{"compound": "CsRbWMo2Tc3Sb3Se3", "space_group": "P21/m", "method": "r²SCAN+rVV10", "calculated band gap Eg [eV]": 0.00}
{"compound": "BiInF8", "space_group": "C2/c, #15", "system": "(001) slab", "method": "r²SCAN+rVV10", "E_vac − E_VBM (semilocal DFT) [eV]": 11.05, "electron affinity (semilocal DFT) [eV]": 7.44}
{"compound": "PbAl2O4", "space_group": "Ama2, #40", "method": "DD-r²SCANH with spin-orbit coupling", "bandgap difference (lowest direct − fundamental, DD-r2SCANH) [eV]": 0.00}
{"compound": "Ba2TiO4", "space_group": "Fmm2", "method": "DFT (r2SCAN)", "modulus of rigidity [GPa]": 47, "Young's modulus (Y) [GPa]": 122}
{"compound": "Ra2P2S6", "space_group": "C2/m", "system": "no spin", "method": "r²SCAN+rVV10", "D_calc [g/cm³]": 4.68, "cohesive energy [eV per atom]": 4.24}
{"compound": "AcRu2Si2", "space_group": "I4/mmm, #139", "method": "DFT (r2SCAN)", "volume per atom [Å³/atom]": 19.0}
{"compound": "CaLu2O4", "space_group": "P4122, #91", "method": "DFT (r2SCAN)", "modulus of rigidity [GPa]": 55, "Young's modulus (Y) [GPa]": 145}
{"compound": "Ti9Pt2C8", "space_group": "R-3m, #166", "method": "DFT (r2SCAN)", "net magnetic moment μ [μ_B/atom]": 0.00}
{"compound": "Co3Ge2", "space_group": "Pnma, #62", "method": "DFT (r2SCAN)", "modulus of rigidity [GPa]": 81, "Young's modulus (Y) [GPa]": 208}
{"compound": "TmV17B36", "space_group": "P6/mmm, #191", "method": "DFT (PBEsol)", "formation enthalpy [eV per atom]": -0.80}
{"compound": "LaInN2", "space_group": "I-42d, #122", "method": "hybrid DFT (HSE06)", "net magnetic moment μ [μ_B/atom]": 0.00}
{"compound": "NaRh5P3", "space_group": "Cmcm, #63", "method": "DFT (r2SCAN)", "D_calc [g/cm³]": 7.44, "energy above the lowest-energy combination of other phases [meV/atom]": 217, "cohesive energy [eV per atom]": 4.88, "density of states at the Fermi level [per eV per atom]": 0.60}
{"compound": "Ir5Ge3", "space_group": "R-3m, #166", "method": "DFT (r2SCAN)", "incompressibility [GPa]": 236}
{"compound": "Li2Mo3F20", "space_group": "P-3", "method": "r²SCAN+U+rVV10", "D_calc [g/cm³]": 3.47, "energy above the lowest-energy combination of other phases [meV/atom]": 36}
{"compound": "Zr35TaReAl17C18", "space_group": "P3m1, #156", "method": "DFT (r2SCAN)", "density of states at the Fermi level [per eV per atom]": 0.385}
{"compound": "Ti3Cu2CdGa6", "space_group": "P4/mmm, #123", "method": "vdW-DF-cx", "D_calc [g/cm³]": 7.43, "energy above the lowest-energy combination of other phases [meV/atom]": 32, "density of states at the Fermi level [per eV per atom]": 0.40}
{"compound": "Zr15WO9N16", "space_group": "R3, #146", "system": "(10-11) slab", "method": "DFT (r2SCAN)", "surface energy σ [J m-2]": 1.60}
{"compound": "TiTa2C3", "space_group": "I4/mmm, #139", "method": "DFT (r2SCAN)", "net magnetic moment μ [μ_B/atom]": 0.00}
{"compound": "KSr2Nb3Os8Sn5", "space_group": "P4/mmm, #123", "method": "DFT (r2SCAN)", "volume per atom [Å³/atom]": 22.2}
{"compound": "LiAlSi2As4", "space_group": "Pc", "system": "Ga on Al's site", "method": "the study of a defect (r²SCAN, against HSE06's band edges)", "ΔEf of the defect at midgap under optimal growth conditions for its formation [eV]": -0.02}
{"compound": "Tl2WO6", "space_group": "P21/c, #14", "method": "DFT (r2SCAN)", "formation enthalpy [eV per atom]": -1.44}
{"compound": "HfTaN2", "space_group": "P4/mmm, #123", "method": "DFT (r2SCAN)", "formation enthalpy [eV per atom]": -1.42}
{"compound": "Hf8W2Mo3Re10Zn", "space_group": "C2/m", "method": "DFT (PBEsol)", "average energy of a set of vacancies [eV]": 3.14}
{"compound": "Bi3O4F", "space_group": "I23, #197", "method": "DFT (PBEsol)", "net magnetic moment μ [μ_B/atom]": 0.00}
{"compound": "SmPd2Al3", "space_group": "P6/mmm, #191", "system": "(20-21) slab", "method": "DFT (r2SCAN)", "work function Φ [eV]": 3.96}
{"compound": "CsCdThPSe2", "space_group": "Cmcm, #63", "method": "r²SCAN+rVV10", "D_calc [g/cm³]": 5.90, "energy above the lowest-energy combination of other phases [meV/atom]": 12, "cohesive energy [eV per atom]": 4.29}
{"compound": "GaAl6Sb7", "space_group": "R3, #146", "system": "interstitial hydrogen", "method": "the study of a defect (r²SCAN+rVV10, against HSE06's band edges)", "ΔEf of the defect at midgap under optimal growth conditions for its formation [eV]": 1.64}
{"compound": "inverse spinel NiFe2O4", "space_group": "P4122, #91", "method": "r²SCAN+U", "modulus of rigidity [GPa]": 75, "Young's modulus (Y) [GPa]": 201, "lab value": "NiFe2O4 (Fd-3m): shear modulus 73.4 GPa (polycrystal, 298 K), Young's modulus 180 GPa"}
{"compound": "Ca2Hf3O8", "space_group": "C2/m, #12", "system": "(100) slab", "method": "DFT (r2SCAN)", "surface energy σ [J m-2]": 0.83}
{"compound": "Ag17Bi", "space_group": "C2/m, #12", "method": "DFT (r2SCAN)", "volume per atom [Å³/atom]": 18.2}
{"compound": "TlCa15YSi7O32", "space_group": "Pm", "system": "no spin", "method": "PBE0", "D_calc [g/cm³]": 3.39}
{"compound": "Cs2RbCuWTeS4", "space_group": "P21/m, #11", "method": "r²SCAN+rVV10", "D_calc [g/cm³]": 4.13, "energy above the lowest-energy combination of other phases [meV/atom]": 49}